{"formula": "Si₂H₆* dissociation to 2 SiH₃* on the Mo(110) surface covered with 2.9 (CH₃)₃CN per nm²", "case": "surface cell area 1.75 nm²", "xc": "harmonic transition-state theory on rev-vdW-DF2", "remark": "this method missed its lab check on clean surfaces' barriers; the path may rise further; any barrier to entering the layer is left out; only an estimate, as no saddle converged", "log10 of the probability of reaction per impinging gas molecule at 300 °C, provided the layer does not block it": -4.2}
{"formula": "bond-breaking step NH₃* → NH₂* + H* on oxygen-precovered ruthenium (101̄5), 8.9 O nm⁻²", "case": "surface cell area 1.35 nm²", "xc": "harmonic transition-state theory on rev-vdW-DF2", "remark": "this method missed its lab check on clean surfaces' barriers; the barrier may be too high, as the path starts above the reactants' lowest state; the layer rearranges into a higher form than its reference, and a lower one may exist; the search may have missed a lower arrangement of the layer; any barrier to entering the layer is left out", "log10 of the probability of reaction per impinging gas molecule at 300 °C, provided the layer does not block it": -4.1}